When KBH$_4$ (P4$_2$/nmc, #137) is calculated with r2SCAN+rVV10, the crystal density is 1.29 g/cm³, the formation energy with respect to competing phases is -130 meV per atom and the cohesion energy is 3.22 eV atom⁻¹. Measurements on KBH4 (Fm-3m) find a density of 1.178 g/cm³.
We ran DFT-r2SCAN on CaCu$_3$Zn$_2$ intermetallic (Cmmm, #65) and found that its crystal density is 6.40 g/cm³, its formation energy with respect to competing phases is -1 meV per atom, its cohesion energy is 2.99 eV atom⁻¹ and its N(E$_F$) is 0.43 per eV per atom.